DFT results

| Compound | Space group | Case | Theory | Calculated band gap [eV] |
|---|---|---|---|---|
| orthorhombic Y2Ni2Sn | Immm | - | LDA | 0.00 |
| monoclinic Ga4TeSeS2 | Pm | freestanding sheet, layer number N = 1 | rVV10 | 1.30 |
| cubic cadmium hexafluorozirconate(001) slab | Fm-3m | thickness t = 4.2 Å | GGA-PBEsol | 4.47 |
| orthorhombic rubidium pentafluoroantimonate(III) | Cmcm | (001) face, thickness t = 6.8 Å | HSE06 | 4.99 |
| SrCaMgAsSb | Cmc21 | (100) surface, 9.0 Å film | HISS | 1.32 |
| IrB3 | P-6m2 | (11-20) surface, 7.3 Å film | SG4 | 0.00 |
| tetragonal AgZn2AlSe4(100) slab | I-42m | thickness t = 5.8 Å | HSE06 | 2.23 |
| trigonal SrBeSbH(11-20) slab | P3m1 | thickness t = 4.2 Å | HISS+SOC | 2.09 |